CCSD(T) with measured sublimation enthalpies predicts that the reaction RhCl(CO)2(g) → Rh(s) + 1/2 Cl2(g) + 2 CO(g) has a ΔH$_{rxn}$(298 K) of 0.54 eV.

CCSD(T) with measured sublimation enthalpies gives the overall reaction MoF$_{5}$(g) + (5/2) H$_{2}$O(g) = Mo(s) + (5/4) O$_{2}$(g) + 5 HF(g) a ΔH$_{rxn}$(298 K) of 5.26 eV.

CCSD(T) with measured sublimation enthalpies predicts that the reaction Ru(tmm)(CO)3(g) + 2 N2H4(g) → Ru(s) + 2 C2H4(g) + 3 CO(g) + 3 H2(g) + 2 N2(g) (tmm: trimethylenemethane) has a ΔH$_{rxn}$(298 K) of -0.29 eV.

ωB97M-V with measured sublimation enthalpies predicts that the reaction IrCl(CO)3(g) + 1/6 B2H6(g) → Ir(s) + 1/3 BCl3(g) + 3 CO(g) + 1/2 H2(g) (remark: this method missed its lab check) has a ΔH$_{rxn}$(298 K) of 0.57 eV.